formula, space group, functional, lowest q = 0 optical phonon frequency ν_opt (minus sign if imaginary) [cm⁻¹]
In4HgS3, P2/c, PET-MAD-S 1.6 (machine-learned potential), 16.80
Au2 Ca1 La1 Pb2, P-3m1, MACE-MPA-0 (machine-learned potential), -43.72
ordered RuNiCuAl0.5Ga0.5, P4mm, PET-OMat-S (machine-learned potential), 88.37
C8H6S2, P21/c, rVV10, 35.40